Calculated properties

According to HSE06@PBE, the (100) surface of GeSi5 (space group I-4m2) (7.8 Å film, hydrogen-capped) has a theoretical E_gap of 1.88 eV.
At the DFT (PBE) level, a thin (11-20)-oriented layer of Hf1 Zr1 (approximately 10 Å thick, with Al on the outermost Hf sites) shows a theoretical E_gap of 0.00 eV.
According to DFT-LDA, a thin (10-10)-oriented layer of Ag1 Au1 Sn2 (approximately 7 Å thick, with Pb on the outermost Sn sites) has a theoretical E_gap of 0.00 eV.
According to GLLB-SC, a two-dimensional structure of monoclinic S1 Se1 Sn2 (space group #11) (2-layer) has a theoretical E_gap of 1.28 eV.
At the r2SCAN meta-GGA level, a thin (110)-oriented layer of Ni3 Pd1 (approximately 8 Å thick, {111} in cubic notation, with gold replacing the outermost palladium) shows a theoretical E_gap of 0.00 eV.
According to DFT (PBEsol), a (100) slab of orthorhombic titanium orthosilicate (space group #65) (9.4 Å thick film) has a theoretical E_gap of 0.70 eV.
At the LDA+SOC level, a two-dimensional structure of orthorhombic copper aluminum diselenide (space group #38) (2-layer) shows a theoretical E_gap of 0.00 eV. Measurements on bulk CuAlSe2 (chalcopyrite, I-42d) find a band gap of 2.67 eV (298 K).
At the DFT (PBEsol) level, a (010) slab of monoclinic Ge1 N2 O1 Si1 (space group #9) (11.3 Å thick film) shows a theoretical E_gap of 2.47 eV.
At the HSE06 hybrid DFT level, rhombohedral Bi3 Fe3 S8 (space group #166) shows a theoretical E_gap of 0.00 eV.
According to DFT (PBEsol), orthorhombic Cd2 Hg3 Se2 Te3 (space group #44) has a theoretical E_gap of 0.00 eV.
According to DFT (PBEsol), the (11-20) surface of K4PtPd (space group R-3m) (5.4 Å film) has a theoretical E_gap of 0.98 eV.
At the vdW-DF-cx level, cubic gallium antimonide (space group #205) shows a theoretical E_gap of 0.00 eV. When GaSb (zincblende, F-43m) is measured, the band gap is 0.73 eV (300 K).